Calculations on the strontium niobium nitride Sr2NbN3 (C2/c) with r2SCAN+rVV10 yield a total magnetic moment per atom of 0.00 μB per atom.
With r2SCAN+rVV10, we obtain for the magnesium zinc telluride MgZn3Te4 (I-42m) a total magnetic moment per atom of 0.00 μB per atom.
With HSE06+D3, we obtain for 1T-platinum diselenide a total magnetic moment per atom of 0.00 μB per atom.
With rev-vdW-DF2, we obtain for the sodium gold arsenide Na2AuAs (Cmcm) a total magnetic moment per atom of 0.00 μB per atom.
Calculations on the strontium copper silicide Sr3Cu2Si3 (Amm2) with PBEsol yield a total magnetic moment per atom of 0.00 μB per atom.
With r2SCAN, we obtain for C15 HfW2 (Fd-3m) a total magnetic moment per atom of 0.00 μB per atom.
With HSE06, we obtain for BeGaON (Pca2_1) a total magnetic moment per atom of 0.00 μB per atom.
With r2SCAN, we obtain for Ni3P-type Ta3Ge a total magnetic moment per atom of 0.00 μB per atom.
Calculations on AlSbO3 (R-3) with r2SCAN+rVV10 yield a total magnetic moment per atom of 0.00 μB per atom.
Calculations on half-Heusler TiFeSb with r2SCAN+rVV10 yield a total magnetic moment per atom of 0.33 μB per atom.
With r2SCAN+U, we obtain for SrV2O5 (Pmmn) a total magnetic moment per atom of 0.00 μB per atom.
Calculations on the lanthanum copper antimonide La2CuSb4 (P-4m2) with r2SCAN+rVV10 yield a total magnetic moment per atom of 0.00 μB per atom.
With r2SCAN, we obtain for MgCdTe2 (I-42d) a total magnetic moment per atom of 0.00 μB per atom.
With r2SCAN, we obtain for the scandium indium telluride ScInTe3 (R3m) a total magnetic moment per atom of 0.00 μB per atom.
Calculations on intermetallic BaAuIn2Sn (I4mm) with r2SCAN+rVV10 yield a total magnetic moment per atom of 0.00 μB per atom.
With r2SCAN, we obtain for intermetallic LiPd4Bi (C2/m) a total magnetic moment per atom of 0.00 μB per atom.